Calculations on cubic Mg2AuAg (1 1 0) [Fm-3m] (film thickness 11.5 Å) with r²SCAN yield a density of states within about 0.2 eV of the Fermi level of 0.343 states/eV per atom.

Calculations on the (100) surface of NiGaO3 [R-3] (8.2 Å film) with r²SCAN yield a surface energy of 1.83 J/m².

With mBEEF, we obtain for tetragonal TiNb2Mn3 (1 1 0) [P4/mmm] (film thickness 4.2 Å) (remark: doubtful) a density of states within about 0.2 eV of the Fermi level of 1.000 states/eV per atom, a spin polarisation near the Fermi level of -33.88 % and a largest spin moment on one atom of 2.775 μB.

Calculations on N substituting for P (site 4 of 8) in Ga5Al3P8 [Cm] (1 in 16) with HSE (remark: doubtful: it includes the strain energy of another functional's geometry) yield a substitution energy of 1.11 eV.

With HSE, we obtain for a (0 0 1)-oriented surface of plattnerite (PbO2) (film thickness 8.5 Å) an ionization potential of 7.63 eV.

With r²SCAN, we obtain for a neutral B interstitial in V2Pt3 [I4/mmm] (25-atom cell) a largest shift of a host atom of 0.220 Å.

Calculations on trigonal Au2Zn3 (10-10) [P-3m1] (film thickness 11.1 Å) with r²SCAN yield a density of states within about 0.2 eV of the Fermi level of 0.287 states/eV per atom.

Calculations on In substituting for Ag (6-fold site) in Zr3Ag3S8 [R-3m] (1 in 6) with TM (remark: doubtful: it includes the strain energy of another functional's geometry) yield a substitution energy of -2.40 eV.

Calculations on orthorhombic WPd4Au (1 1 0) [Pmmm] (film thickness 4.5 Å) with GGA-PBEsol yield a surface energy of 1.71 J/m².

With r2SCAN+SOC, we obtain for Zr_Sc in hexagonal Mg2Sc3Pd3 [P63/mcm] (1 in every 12 substituted) (remark: doubtful: it includes the strain energy of another functional's geometry) a substitution energy of 0.36 eV.

Calculations on rhombohedral CuAl4 [R-3m] with GGA-PBEsol yield a bulk modulus of 95 GPa.

With GGA-PBEsol, we obtain for monoclinic In8Sn3 (1 1 0) [C2/m] (film thickness 13.0 Å) a work function of 3.98 eV.

With r²SCAN, we obtain for rhombohedral Co3Cu2Al2 [R3m] a volume of 12.2 Å³ per atom.

Calculations on tetragonal SrLaNiO4 (1 0 0) [I4mm] (film thickness 9.5 Å) with HSE yield a density of states within about 0.2 eV of the Fermi level of 0.051 states/eV per atom and a largest spin moment on one atom of 1.325 μB.

Calculations on Ga_Cu in L11 PtCu (1 in every 16 substituted) with GGA-PBEsol yield a substitution energy of -1.01 eV.

Calculations on tetragonal CeRh2Ge2 (1 0 0) [I4/mmm] (film thickness 6.2 Å) with GGA-PBEsol yield a net moment of 0.18 μB per atom.

Calculations on Rh3AuZn4 [Pmmm] with WC yield a density of states within about 0.4 eV of the Fermi level of 0.367 states/eV per atom.

With HSE, we obtain for tetragonal In4GaNAs4 (1 0 0) [I-4] (film thickness 9.1 Å) a calculated band gap of 1.47 eV.

With r²SCAN, we obtain for neutral V_Rb in orthorhombic Rb2KOCl [Cmcm] (30 atoms/cell) a largest shift of a host atom of 0.345 Å.

Calculations on monoclinic ZrSnGe2Si4O16 [Cm] with MACE-MPA-0 (machine-learned potential) yield a shear modulus (Hill average) of 138.8 GPa, a Young's modulus (Hill average) of 346.4 GPa, a highest zone-centre vibration of the computed cell of 866.5 cm⁻¹, an energy of mixing from SnGeSi2O8 and ZrGeSi2O8 in the Pm structure of 5.944 meV/atom, a Poisson's ratio (Hill average) of 0.248 and a longitudinal speed of sound in a polycrystal of 8.904 km/s.

Calculations on a neutral In vacancy (site 1 of 4) in In4Ga3PAs6 [P1] (28-atom cell, from the pure elements) with r2SCAN+rVV10 (remark: doubtful: it includes the strain energy of another functional's geometry) yield a defect formation energy of 4.12 eV.

Calculations on tetragonal BeHg3Te4 [I-42m] with rMS-RPBEl yield a volume of 31.8 Å³ per atom.

Calculations on tetragonal MgZr2Mo (1 1 0) [P4/mmm] (film thickness 7.2 Å) with HSE12s yield a calculated band gap of 0.00 eV.

With GGA-PBEsol, we obtain for double perovskite La2NiPtO6 (0 1 0) (film thickness 11.3 Å) an ionization potential of 5.03 eV.

With vdW-DF3-opt1, we obtain for Ta2AlC MAX phase [P63/mmc] a density of states within about 0.4 eV of the Fermi level of 0.318 states/eV per atom.

Calculations on a (110) film of ScPd (roughly 9 angstroms thick) with HSE yield a work function of 2.72 eV.

With GGA-PBEsol, we obtain for tetragonal La3AuGa2 [P4/mmm] a density of states within about 0.2 eV of the Fermi level of 0.872 states/eV per atom.

With LDA, we obtain for Sn_Ge in tetragonal BaMg2AgGe [I4mm] (1 in every 5 substituted) a density of states within about 0.4 eV of the Fermi level of 0.452 states/eV per atom.

Calculations on TiSnPtS4Se2 [Cm] with RPA@r2SCAN yield an energy of mixing from Sn2PtS4Se2 and Ti2PtS4Se2 in the Cm structure of 12.83 meV/atom.

With LDA, we obtain for the (110) surface of Ti3V [Cmcm] (10.8 Å film) a work function of 3.63 eV.

With GGA-PBEsol, we obtain for monoclinic NaMg2AlSeS3 [Cm] an energy of formation of -1.25 eV per atom.

Calculations on tetragonal Ir3Ni (1 0 0) [I4/mmm] (film thickness 5.6 Å) with HSE yield a calculated band gap of 0.00 eV.